Simulation summary

## bare monoclinic ZrO2(001), surface O atom (bonded to H and 2 Zr; donating an H bond to O; 0.1 Å above the adsorbate-free surface's top heavy atom) beside reacted acetylacetone (enol) (split into C5H7O2 (on Zr) and H (on O)), coverage 0.93 per nm²
r2SCAN on r2SCAN+rVV10 geometries results
remark: the surface is metastable, as it has a lower form; other products may be lower
net Bader charge of the oxygen atom in the ground state: -1.40 e
Bader charge of O with the core hole (hole charge included): -0.85 e

## m-hafnium(IV) oxide, hydrogen–calcium complex ($\mathrm{H_{i}}$–$\mathrm{Ca_{Hf}}$), charge -1, atom: O with 3 Hf at 2.09 to 2.20 Å and 1 Ca at 2.29 Å, 2.3 Å from the defect
r2SCAN meta-GGA results
net Bader charge on O in the ground state: -1.35 e
Bader charge difference Δq of O (defective minus pristine crystal): 0.00 e

## α-cristobalite SiO$_2$(101) with 4.9 Q³ silanols/nm², O atom (in C4H12NOSi; bonded to H and Si; accepting an H bond from O, donating an H bond to O) of the adsorbed product of the step O-SiH2(NHtBu)* + OH → O-SiH(NHtBu)(OH)* + H (earlier: SiH2(NHtBu)2 binds at O-H and loses NHtBu as tBuNH2), coverage 0.61 × 10¹⁴ cm⁻²
r2SCAN on r2SCAN+rVV10 geometries results
remark: the product may have lower forms
net Bader charge of the oxygen atom in the ground state: -1.49 e
Bader charge of O with the core hole (hole charge included): -0.86 e
Bader electrons gained by the adsorbate upon core-hole creation (overestimates the charge transfer): 0.13

## hafnon (hafnium(IV) silicate), titanium–silicon complex (TiHf–SiHf), defect charge of 0
r2SCAN meta-GGA results
QTAIM charge of a single O atom 1.1 Å away from the defect centre: -1.59 e
QTAIM charge of a single O atom 1.6 Å away from the defect centre: -1.36 e
QTAIM charge of a single Si atom 2.0 Å away from the defect centre: 3.19 e
QTAIM charge of a single O atom 2.4 Å away from the defect centre: -1.57 e
QTAIM charge of a single O atom 2.6 Å away from the defect centre: -1.45 e
QTAIM charge of a single O atom 2.7 Å away from the defect centre: -1.47 e